compound; space group; case; functional; remark; result
Na2MgZrSe4; P2/m; neutral Zr vacancy, 32-atom cell; HSE06; doubtful: a hybrid seldom loses a moment, so this one has probably kept a false state from its start; "theoretical largest spacing between adjacent energy levels near the Fermi level 1.747 eV; theoretical ε(lowest unoccupied) − ε(highest occupied) 0.000 eV; total spin magnetic moment of the cell 0.002 μB; largest local magnetic moment (spin contribution) 0.002 μB"
SrLaAgSTe2; Cmcm; Bi substituting for Te, 1 in 12; PBEsol; doubtful; theoretical largest spacing between adjacent energy levels near the Fermi level 0.361 eV
Si6Ge5Sn; Pm; -; HSE06; -; "theoretical largest spacing between adjacent energy levels near the Fermi level 0.878 eV; theoretical ε(lowest unoccupied) − ε(highest occupied) 0.878 eV"
davemaoite (CaSiO₃); Pm-3m; hydrogen-on-oxygen substitution, on 1 of 24 sublattice sites; MGGAC; -; "theoretical largest spacing between adjacent energy levels near the Fermi level 3.775 eV; theoretical ε(lowest unoccupied) − ε(highest occupied) 1.038 eV"